{"formula": "SnCuInAg", "sg": "Pm", "case": "uniaxial [001] strain of -2%", "xc": "PET-OMAD-S (machine-learned potential)", "strain-induced change in total energy [meV atom⁻¹]": 0.660, "σ (uniaxial, tension positive) [GPa]": -0.507}
{"formula": "PbCdSe2", "sg": "P4/mmm", "xc": "PET-OMat-S (machine-learned potential)", "volume [Å^3/atom]": 27.0}
{"formula": "TiHfS2Se2", "case": "2D sheet, uniaxial strain of +0.5% parallel to the shortest primitive vector", "xc": "r²SCAN", "resulting in-plane strain in the transverse direction [%]": -0.140}
{"formula": "In6SbBi5", "sg": "Pmm2", "case": "under biaxial strain of +2% in the (001) plane, other dimensions fixed", "xc": "WC", "calculated energy gap [eV]": 0.00}
{"formula": "ZnMgO2", "sg": "P4mm", "case": "uniaxial [001] strain of -0.75%", "xc": "GGA-PBEsol", "remark": "without LO-TO splitting", "ω_max(Γ) [cm-1]": 624}
{"formula": "Ni9Fe2Mn", "sg": "P4/mmm", "case": "+1% (001) biaxial strain", "xc": "MACE-MPA-0 (machine-learned potential)", "strain-induced change in total energy [meV atom⁻¹]": 1.870, "half-trace of the in-plane stress tensor (compression negative) [GPa]": 2.590}
{"formula": "Hf3SiO8", "sg": "C2/m", "case": "-1% biaxial strain in the (010) plane", "xc": "HSE06@PBE", "calculated energy gap [eV]": 4.55}
{"formula": "In4PAsSb2", "sg": "I-4", "case": "-1.5% (001) biaxial strain", "xc": "LDA", "volume [Å^3/atom]": 29.3}
{"formula": "Zn2Cd2Se3Te", "sg": "Pmm2", "case": "shear strain of +1.2% between the [001] and [010] directions", "xc": "HSE06@PBE", "calculated energy gap [eV]": 1.13}
{"formula": "Co6NbGe4Si2", "sg": "P-6m2", "xc": "PET-OMat-S (machine-learned potential)", "elastic stiffness coefficient c44 [GPa]": 95.65, "Poisson's ratio (Voigt–Reuss–Hill average)": 0.255, "longitudinal acoustic velocity (polycrystalline average) [km/s]": 6.339, "transverse elastic wave velocity in the polycrystal [km/s]": 3.635, "θD from elastic constants [K]": 516.0}
{"formula": "Ni2ErSb2", "sg": "P4/nmm", "xc": "GGA-PBE", "a-axis lattice constant [Å]": 4.376, "lattice parameter c [Å]": 10.09}
{"formula": "antiperovskite silver sulfide iodide", "sg": "Pm-3m", "expt.": "optical gap = 1.11 eV (β, 298 K, annealed, photoacoustic spectroscopy)", "xc": "HSE06@PBE", "calculated energy gap [eV]": 1.56}
{"formula": "LAO", "sg": "I4/mcm", "xc": "GGA-PBE", "total energy with respect to the R-3c structure [meV atom⁻¹]": 0.52}
{"formula": "cobalt(II) sulfate", "sg": "Pnma", "xc": "r²SCAN", "calculated lowest unoccupied minus highest occupied band energy on the Brillouin-zone sampling grid (can exceed the band gap, 0 if smaller than 0.1 eV) [eV]": 1.83}
{"formula": "Ta2TiC3", "sg": "I4/mmm", "xc": "LDA", "remark": "doubtful: it includes the strain energy of another functional's geometry", "enthalpy of formation [eV per atom]": -0.81}
{"formula": "Ni3Pd3FeMn", "sg": "P4mm", "xc": "GGA-PBEsol", "a-axis lattice constant [Å]": 3.725, "lattice parameter c [Å]": 7.219, "crystal density [g/cm3]": 10.05, "average nearest-neighbour interatomic distance [Å]": 2.513, "shortest bond length from Ni to its first coordination sphere [Å]": 2.427, "maximum first-shell Ni–neighbour separation r_max [Å]": 2.634}